Calculated properties

Compound	Symmetry	Case	Method	Remark	Result
TlCuTiTe₃	P2₁/m	-	HSE06 hybrid DFT	doubtful: it includes the strain energy of another functional's geometry	E_f -0.6 eV atom⁻¹
double perovskite Ca₂CoTeO₆	-	indium substituting for calcium (In_Ca), 1 of 8 replaced	r2SCAN meta-GGA	-	net μ_spin per cell 11.07 μ_B; highest spin moment of any atom 2.559 μ_B
InGa2Sb3	Cmc21	(010) surface, 11.4 Å film	DFT (PBEsol)	-	E_vac − E_VBM 4.5 eV
TaNb₁₀	C2/m	-	r2SCAN meta-GGA	-	electronic density of states near the Fermi level (within about 0.4 eV) 1.358 states/eV per atom